Simulation summary

HSE06 on r2SCAN geometries predicts that an O atom (bonded to 2 In and 2 Zn; 2.71 Å from the defect) at interstitial H (charge -1; as a hydroxyl; nearest metals In at 2.6 Å, Zn at 2.7 Å, In at 2.8 Å, Zn at 2.8 Å and Zn at 2.9 Å) in In-Zn-O in the amorphous phase (In:Zn at. ratio 1:2) (remark: such values missed their lab check; a learned potential made the glass; metals trap two of the electrons, and in HSE06 such forms are almost never as stable as charge +1; includes a lasting rearrangement of the glass) has a C_Q(¹⁷O) of 1.67 MHz.
r2SCAN+rVV10 gives wurtzite Al0.67Sc0.33N with Mg on 12.5% of the cation sites and compensating vacancies on 4.17% of the N sites (stress-free, one quasi-random Al26Sc16Mg6N46 cell) a mean Z*_⊥(Al), perpendicular to c of 2.60 e, a mean c-axis Born effective charge of Al of 2.72 e, a mean Z*_⊥(Sc), perpendicular to c of 2.93 e, a mean c-axis Born effective charge of Sc of 3.28 e, a mean Z*_⊥(Mg), perpendicular to c of 1.87 e and a mean c-axis Born effective charge of Mg of 2.02 e.
PBEsol on r2SCAN geometries predicts that substitutional Ir on the Ta site in amorphous Ru50Ta50 (mean over sites) (remark: not checked against measurements; a learned potential made the glass; only 1 site gave a value; sites were chosen for an easy hop of the host's atom) has an E_b(solute–V_Ta), neighbouring pair, positive for attraction of -0.02 eV.
r2SCAN-D4//PBE0-D3(BJ) predicts that the gas-phase reaction GaEt3 + H2O → GaEt2(OH) + C2H6 (remark: not checked against measurements) has a ΔH_rxn at 298 K of -95.8 kJ/mol.
ωB97M-V//ωB97X-D3(BJ) gives the formation of the BI2⁺/H⁻ ion pair in electron collisions with free BHI2 molecules (remark: not checked against measurements) a thermodynamic energy threshold E_thr at 0 K of 10.36 eV.
PBEsol ΔSCF on HSE06 geometries gives a Si atom (bonded to 4 O at 1.60 to 1.63 Å; 1.5 Å from the defect's centre; 5.1 Å into the amorphous SiO2 from the interface at the Ga face (0001) of GaN) at an O vacancy (charge +2; 4.4 Å into the amorphous SiO2 from the interface at the Ga face (0001) of GaN) in a stack of slab of GaN with SiO2-covered polar faces (remark: atoms' shifts narrowly missed their lab check; one small model of the interface; includes a wider rearrangement of the stack; atoms move off their sites; the defect has rebonded away from its first site; the frozen core made Si's shifts 12% too large in test molecules) a ΔE_B(Si 2p) relative to the same atom in the defect-free system of 0.61 eV, a Si 2p core-level shift in the initial-state approximation, with respect to the same atom in the absence of the defect of 0.64 eV and a screening part of the defect-induced Si 2p core-level shift (same atom, with vs. without the defect) of -0.03 eV.
transition-state theory on rev-vdW-DF2//r2SCAN+rVV10 gives the reaction [C2H6N]* + Hf(OiPr)4 → OiPr* + [C2H6N]Hf(OiPr)3 (Hf(OiPr)4 = tetraisopropoxohafnium) at a full inhibitor layer of bis(dimethylamino)dimethylsilane (bound by SiMe2(NMe2)2 → SiC4H12N* + C2H6N*; 1.3 per nm²) on bare W(110) (1.48 nm² cell, gas at 10 Pa) (remark: not checked against measurements; from a constrained structure, not a true saddle; with estimated vibrations) a log10 of the net rate per site in s⁻¹ at 150 °C, ignoring competing reactions of -22.1, a log10 of the net rate per site in s⁻¹ at 250 °C, ignoring competing reactions of -19.0 and a log10 of the net rate per site in s⁻¹ at 350 °C, ignoring competing reactions of -16.9.
rev-vdW-DF2//r2SCAN+rVV10 predicts that the reaction Cu* + 2 Cl* → Cu vacancy + CuCl2(g) at a top Cu atom (originally bonded to 4 Cl) on CuCl2 (001) (1.67 nm² cell) (remark: not checked against measurements; a lower magnetic state may exist; its electronic state is in doubt) has an E_des of the etch product of 2.79 eV.
LDA on r2SCAN+rVV10 geometries gives the Pt(001)/P4mm-BaTiO3(001)/Pt(001) junction in short circuit (9 cation planes thick, ending in BaO, fcc Pt strained to fit the film, abrupt single-domain model) (remark: the same calculation in r2SCAN+rVV10 missed its lab check; the film is so thin that its interfaces distort its middle; includes any change in the interface's bonding) a change in electron Schottky barrier height on polarization reversal (P away from minus toward the electrode) of -0.18 eV.
HISS predicts that Ag on Hf's site in monoclinic HfO2 (P21/c) (net spin 0 μB at charge -1 and 1 μB at charge -2) has a ΔQ (-1/-2) of 3.49 amu^½ Å and a ΔR_max between charge states -1 and -2 of 0.27 Å.
PBE0-D3(BJ) on r2SCAN+rVV10 geometries predicts that one NH3 molecule in methyl-terminated OSG (SiCOH) with Me/Si = 1.0 (Si22C22O33H66 cell) (at one cell's bottleneck, centred 1.79 Å from the nearest atom of the undisturbed glass, closest contact H to H 2.21 Å) (remark: not checked against measurements; the glass is a bond-switching model; what the saddle joins is unconfirmed; the barrier is only a lower bound for its path; a lower path may be missing) has an E_a for permeation (highest transition state on the easiest route through the glass vs. the free gas) of 0.03 eV and a migration barrier from the lowest-energy site to the highest saddle point on the most favorable path through the glass of 0.48 eV.
RPBE on rescaled r2SCAN geometries gives interstitial O in AuAl2 (Fm-3m) (most stable site, O next to 2 Al, O taken from O2 gas) (remark: not checked against measurements) a dissolution energy neglecting zero-point vibrations of -1.39 eV and a dissolution energy with r2SCAN zero-point correction of -1.36 eV.
HSE06 + Boltzmann transport with a constant mean free path predicts that Sr2Pd (Pnma, No. 62) (r2SCAN structure, axes b < a < c) (remark: not checked against measurements) has a three-axis average of the transverse orbital MR at a field-mean free path product of 100 T nm of 2.8 %, a three-axis average of the transverse orbital MR at a field-mean free path product of 1000 T nm of 100 %, a longitudinal orbital MR (three-axis average, field × mean free path = 100 T nm) of 0.81 % and a longitudinal orbital MR (three-axis average, field × mean free path = 1000 T nm) of 13 %.
ωB97X-D3(BJ) gives the transition state of the gas-phase reaction HN(CH3)2 + SiCl(OSiH3)3 → HCl + Si(OSiH3)3(N(CH3)2) (singlet path, step 2 of 2; second reactant: a molecular model of a chloride; surface modeled: silica) a length of the H–N bond that is cleaved in the reaction of 1.43 Å, a H–N Mayer BO (bond cleaved in the reaction) of 0.24, a length of the Si–Cl bond that is cleaved in the reaction of 3.66 Å, a Si–Cl Mayer BO (bond cleaved in the reaction) of 0.07, a separation of the hydrogen and chlorine atoms between which the reaction forms a bond of 1.44 Å and a Mayer bond order for the hydrogen–chlorine bond established in the course of the reaction of 0.73.
r2SCAN on HSE06 geometries predicts that Fe substituting for Ti in rutile titania (charge 0, spin 2, about D2h symmetry, nucleus: O with 2 Ti at 1.88 to 1.89 Å and 1 Fe at 2.05 Å, 2.05 Å from the atom with the most spin, mean of 2 alike) has a ¹⁷O quadrupole coupling constant of -2.21 MHz and a Voronoi spin population of the atom of 0.080 electrons.
LAK on r2SCAN geometries predicts that a Ga atom (neighbours O at 1.81, 1.88 and 1.93 Å; H at 1.53 Å; nearest metal Zn at 2.77 Å; 1.53 Å from the defect) at an O vacancy holding two H (charge 0; as two H on metals; the missing O was bonded to 2 In and 1 Zn; nearest metals In at 2.0 Å, In at 2.1 Å, Zn at 2.2 Å, Ga at 2.9 Å and Zn at 3.3 Å) in amorphous InGaZnO4 (cooled at 3 K/ps) (remark: such values missed their lab check; a learned potential made the glass) has a ⁷¹Ga quadrupole coupling constant (C_Q) of -32.5 MHz and an electric-field-gradient (EFG) asymmetry η of 0.78.
rev-vdW-DF2 gives Br in place of one Si atom in the top plane of the Si-terminated IrSi(011) surface (axes b < a < c, Br relaxes off the site) a Br height above the topmost atoms of the clean surface of 1.15 Å, a Br off-centering distance of 1.87 Å, a minimum Br–Ir interatomic distance of 2.52 Å, a Bader charge on Br of -0.26 e and a maximum relaxation distance of any host atom of 0.30 Å.
r2SCAN+rVV10//rev-vdW-DF2 predicts that the reaction Al(C2H5)2* + TaF5* → Al(C2H5)2F* + TaF4* on the Al-terminated Al3Ta(110) surface (remark: the same calculation in rev-vdW-DF2 missed its lab check; the top lies below the separated reactants or products) has an E_a relative to separately adsorbed reactants of -0.09 eV.
PBE0-D4//rev-vdW-DF2 gives solid In2(tmeda)(Me)6 (molecular crystal, space group P21/c, 2 formula units per primitive cell, hypothetical packing copied from the Ga analogue) (remark: the same calculation in rev-vdW-DF2 missed its lab check on differences between like compounds; the real compound may be bridged, and far less volatile) a magnitude of the static lattice energy (vibrations neglected) of 108.6 kJ/mol, a ΔH_sub(298 K) of 101.9 kJ/mol and a change in D4 dispersion energy on sublimation (static, gas minus crystal) of 114.7 kJ/mol.
r2SCAN gives an O atom (bonded to 2 In and 2 Zn; 2.73 Å from the defect) at interstitial H (charge -1; as H on metal; nearest metals Zn at 1.6 Å, Zn at 2.0 Å, Zn at 2.5 Å, Zn at 2.7 Å and Zn at 3.1 Å) in a-In–Ga–Zn–O with cation ratio In:Ga:Zn = 1:1:4 (remark: not checked against measurements; a learned potential made the glass; usually not the lowest form at this charge; without the cell's charged background, about 0.2 eV higher per unit of positive charge; with the core hole its sign may differ) an O 1s BE shift (initial state only) vs. mean O BE of the defect-free film of 0.40 eV and an initial-state chemical shift of the O 1s XPS binding energy from the same atom's defect-free value of -0.38 eV.
CCSD(T)//ωB97X-D3(BJ) gives the gas-phase dissociative ionization e⁻ + InMe(iBu) → InMe + iBu⁺ (rearranged) + 2 e⁻ (remark: not checked against measurements) a thermodynamic energy threshold E_thr at 0 K of 7.53 eV.
r2SCAN gives a complex of C substituting for Si and C substituting for Si in α-quartz silicon dioxide (P3221, No. 154) (charge +1, C1 symmetry, local vibrational mode: the 4th highest of 5) (remark: may lie within the host's longitudinal optical band) a modal KE fraction on the defect C with the smaller d_min(C–O) of 0.45, a mode kinetic energy fraction on O at 1.33 Å from the defect's C of 0.19, a mode kinetic energy fraction on O at 1.34 Å from the defect's C of 0.05 and a tilt of the oscillation direction away from the c-axis for the defect's carbon with the smaller separation from its nearest oxygen of 75 °.
r2SCAN predicts that a free-standing 1.72 nm thick (110) film of PtAl (P213) (30 atomic layers, both faces Al-terminated and cut 0.65 Å above the next Al/Pt layer, 300 K, current along [1-10]) (remark: not checked against measurements) has a ballistic conductance per unit width of 8.19 G₀/nm, a Sharvin conductance per unit area of 0.368 ×10¹⁵ S/m², a ratio of ballistic conductance per cross-sectional area to that of the bulk of 1.88 and a CRTA conductivity divided by the bulk value at identical τ of 1.42.
ωB97X-D3(BJ) predicts that gaseous AlH3(OMe2)⁺ (doublet, cation of: (dimethyl ether)trihydridoaluminium) has an Al partial atomic charge (Hirshfeld) of 0.60 e, a least positive Hirshfeld partial charge on a single terminal hydrogen at the aluminum center of -0.10 e, a highest net Hirshfeld charge among H atoms bonded only to the central Al of 0.01 e, a Hirshfeld charge on the dimethyl ether ligand of 0.49 e, a Hirshfeld spin density on Al of 0.30 and a lowest Hirshfeld spin on a single terminal H at the Al centre of 0.00.